[MEAM (force field)] Al4Ni3Ti (I4/mmm, No. 139) (remark: doubtful: it relaxed to a cell whose proportions differ from the given one's by over 8%): isotropic shear modulus μ (Hill approximation) = 65.03 GPa, VRH Young's modulus = 170.3 GPa, c11 = 248.4 GPa, c12 = 52.83 GPa, c13 = 136.6 GPa, c33 = 201.4 GPa
[PET-OMat-S (machine-learned potential)] Y2IrSi (Amm2): isotropic shear modulus μ (Hill approximation) = 29.81 GPa, VRH Young's modulus = 80.80 GPa, Hill-averaged Poisson ratio = 0.355, longitudinal sound velocity vl (polycrystalline) = 4.209 km s⁻¹, transverse sound velocity vt of the polycrystalline aggregate = 1.994 km s⁻¹, θD from the mean sound velocity = 238.2 K
[MACE-MPA-0 (machine-learned potential)] Ti8Ni2CuAg (I4/mmm): isotropic shear modulus μ (Hill approximation) = 49.60 GPa, VRH Young's modulus = 132.4 GPa, ω_max(Γ) of the simulation cell = 295.1 cm^-1, enthalpy of mixing ΔH_mix from the P4/mmm end members Ti4NiCu and Ti4NiAg = 13.30 meV per atom, Hill-averaged Poisson ratio = 0.335, longitudinal sound velocity vl (polycrystalline) = 5.779 km s⁻¹
[PET-OMat-S (machine-learned potential)] NiTa4V (Amm2, No. 38): isotropic shear modulus μ (Hill approximation) = 46.90 GPa, VRH Young's modulus = 129.9 GPa, ω_max(Γ) of the simulation cell = 233.9 cm^-1, enthalpy of mixing ΔH_mix from the Cmmm end members V5Ni and Ta5Ni = 8.301 meV per atom, Hill-averaged Poisson ratio = 0.385, longitudinal sound velocity vl (polycrystalline) = 4.206 km s⁻¹
[PET-MAD-S 1.6 (machine-learned potential)] Al2IrRh3W2 (I4mm, No. 107): isotropic shear modulus μ (Hill approximation) = 127.7 GPa, VRH Young's modulus = 320.6 GPa, ω_max(Γ) of the simulation cell = 378.3 cm^-1, enthalpy of mixing ΔH_mix from the P4/mmm end members WRh2Al and WIr2Al = -6.964 meV per atom, Hill-averaged Poisson ratio = 0.255, longitudinal sound velocity vl (polycrystalline) = 5.338 km s⁻¹
[MACE-MPA-0 (machine-learned potential)] Ni5Sn (Cmmm, No. 65): isotropic shear modulus μ (Hill approximation) = 72.76 GPa, VRH Young's modulus = 191.3 GPa, Hill-averaged Poisson ratio = 0.315, longitudinal sound velocity vl (polycrystalline) = 5.378 km s⁻¹, transverse sound velocity vt of the polycrystalline aggregate = 2.796 km s⁻¹, θD from the mean sound velocity = 404.0 K
[EAM (force field)] Co2Fe6Ni2PdPt (Cm, No. 8): isotropic shear modulus μ (Hill approximation) = 42.36 GPa, VRH Young's modulus = 116.0 GPa, ω_max(Γ) of the simulation cell = 282.0 cm^-1, enthalpy of mixing ΔH_mix from the Amm2 end members Fe3CoPtNi and Fe3CoPdNi = 6.587 meV per atom, Hill-averaged Poisson ratio = 0.369, longitudinal sound velocity vl (polycrystalline) = 4.476 km s⁻¹
[BLYP] K2PbSnAs2 (P3m1): isotropic shear modulus μ (Hill approximation) = 11.19 GPa, VRH Young's modulus = 27.84 GPa, c11 = 40.04 GPa, c12 = 10.64 GPa, c13 = 10.06 GPa
[MACE-MPA-0 (machine-learned potential)] Co2FeGa3Zr3 (P-62m, No. 189): isotropic shear modulus μ (Hill approximation) = 52.95 GPa, VRH Young's modulus = 140.7 GPa, c11 = 212.5 GPa, c12 = 103.0 GPa, c13 = 117.0 GPa, c33 = 150.6 GPa
[DFT (PBEsol)] In2Ga3P2Sb3 (Cm): isotropic shear modulus μ (Hill approximation) = 31.00 GPa, VRH Young's modulus = 78.55 GPa, Hill-averaged Poisson ratio = 0.267, empirically estimated Vickers hardness = 4.681 GPa, longitudinal sound velocity vl (polycrystalline) = 4.276 km s⁻¹, transverse sound velocity vt of the polycrystalline aggregate = 2.411 km s⁻¹
[PET-OMat-S (machine-learned potential)] Ir12CoNi2 (I4/m): isotropic shear modulus μ (Hill approximation) = 170.0 GPa, VRH Young's modulus = 428.9 GPa, c11 = 494.9 GPa, c12 = 198.6 GPa, c13 = 211.5 GPa, c33 = 462.5 GPa
[MACE-MPA-0 (machine-learned potential)] FePbRh4SnZn (I-4m2, No. 119): isotropic shear modulus μ (Hill approximation) = 33.19 GPa, VRH Young's modulus = 93.10 GPa, ω_max(Γ) of the simulation cell = 196.9 cm^-1, enthalpy of mixing ΔH_mix from the P4/mmm end members FeRh4ZnPb2 and FeRh4ZnSn2 = 3.565 meV per atom, Hill-averaged Poisson ratio = 0.403, longitudinal sound velocity vl (polycrystalline) = 4.247 km s⁻¹